Computed values

## In(SeH)Se (Cc)
r2SCAN meta-GGA results
volume per atom: 25.2 Å3/atom

## HfTa3Co2 (Fmm2), (1 1 1) surface plane, spin-unpolarized
r2SCAN meta-GGA results
E_surf: 2.64 J/m²

## Ta4C3N (P63/mmc)
r2SCAN meta-GGA results
G-modulus: 207 GPa
E: 516 GPa

## HfNiB (Pnma), (1 0 1) surface plane, spin-unpolarized
r2SCAN meta-GGA results
E_surf: 2.42 J/m²